Simulation summary

Formula  Space group  System  Theory  Remark  Result
hydrogenated amorphous silicon carbide (SiC:H) with 42% H (modelled as Si40C44H60)  -  reaction Si-Si + H2 → Si-H + H-Si of one molecule with one Si-Si bond, at one 2.4 Å bond picked as typical, with the attacked Si bonded to 3 C and 1 Si, and the leaving Si to 1 H, 1 C and 2 Si at angles of 106°, 107° and 115° to the bond  r2SCAN+rVV10  the glass is a bond-switching model; other bonds change too; the highest of 2 saddles; a higher saddle may lie on the way  ZPE(TS) − ZPE(free gas) − ZPE(empty glass) 0.11 eV
pair of neutral Tc and Pt atoms in vacuum  -  lowest electronic state found, spin-unrestricted  scalar-relativistic Hartree-Fock  unlike r2SCAN's  twice the total spin projection (2S_z) at 0.6 Å 5; twice the total spin projection (2S_z) at 1 Å 5; twice the total spin projection (2S_z) at 1.2 Å 3
α-cristobalite SiO2(101) with surface densities of 2.4 × 10^14 cm⁻² OSiMe3 and 2.4 × 10^14 cm⁻² OH  -  etch step (*O)Si(CH3)3 + HF(g) + HF(g) → *OH + HF(g) + SiF(CH3)3(g) (HF breaking the last Si-O back bond, with a second HF as the proton's relay), 1.63 nm² cell  HSE06-D3(BJ)//r2SCAN+rVV10  r2SCAN+rVV10 missed its lab check on barriers; a higher saddle may lie on the way  activation energy from the adsorbed state 1.58 eV; transition-state energy vs. reactants at infinite separation 0.36 eV; barrier for the reverse step, starting from the adsorbed products 1.49 eV
B33 HfPt  Cmcm  r2SCAN structure, axes a < c < b  HSE06 hybrid DFT  the lattice has imaginary phonons at 295 K in one or more functionals  product of bulk resistivity and electron mean free path for current along a, with constant mean free path 13.2 ×10⁻¹⁶ Ω m²; ρ₀λ product along b (constant mean free path approximation) 20.7 ×10⁻¹⁶ Ω m²; c-axis ρ₀λ figure of merit in the constant-mean-free-path approximation 21.3 ×10⁻¹⁶ Ω m²; resistivity × mean free path (constant MFP, based on direction-averaged conductivity) 17.5 ×10⁻¹⁶ Ω m²
wurtzite GaN alloyed with In at 33.3% of the cation sites  -  (0001) film at +1% biaxial strain, one quasi-random Ga32In16N48 cell  r2SCAN+rVV10  -  effective coordination number (ECN) of Ga 4.0; average first-shell bond length of Ga 1.970 Å; effective coordination number (ECN) of In 4.0; average first-shell bond length of In 2.140 Å; effective coordination number (ECN) of N 3.8; average first-shell bond length of N 2.009 Å
polar orthorhombic HfO2 (space group 29) with a cation-site Ce fraction of 12.5%  -  (001) film at +2% biaxial strain, one quasi-random Hf28Ce4O64 cell, single domain, axis 1 the long one and 3 along the polarization as counted from fluorite  GGA-PBEsol  not checked against measurements  elastic modulus C11 242 GPa; elastic modulus C22 352 GPa; elastic modulus C33 335 GPa; elastic modulus C23 115 GPa; elastic modulus C13 77 GPa; elastic modulus C12 83 GPa
AlEt3 adsorbed on Si0.5Ge0.5(100), with OH on each dimer's Si and H on its Ge, on alternate sides of the row  -  coverage 0.82 per nm², reacted: split into AlC4H11O (with OH from the surface, unbound) and C2H5 (on Si), 1 Al-C bond opened  rev-vdW-DF2//r2SCAN+rVV10  not checked against measurements; one random arrangement of the alloy; counts from the monomer, though the vapour can be largely dimers; other products may be lower  ΔE_ads, reactive, from the gas phase (exothermic < 0) -1.60 eV
Cl_O in low-density a-InGaZnO4 (5.53 g/cm³)  -  at an O site originally bonded to In at 2.14 Å, In at 2.18 Å, In at 2.25 Å, In at 2.26 Å, Fermi level at the conduction band minimum, against ½Cl2 and ½O2  HSE06 hybrid DFT  a learned potential made the glass; not checked against measurements; one site in one model  formation energy at charge +1 0.88 eV